{"compound": "CHCHC(C(C)(CH))CHCHC adsorbed on Ru(10-11)", "method": "rev-vdW-DF2", "shortest bond from adsorbate C to surface Ru [Å]": 2.04, "longest C-C bond length within the adsorbate [Å]": 1.48, "C-H bond length within the adsorbate [Å]": 1.15}